DFT results

compound & symmetry & system & theory & calculated smallest direct gap [eV] \\
\hline
SiGe2N4 & P21/m & +1% biaxial strain in the (010) plane & HSE06@PBE & 4.235 \\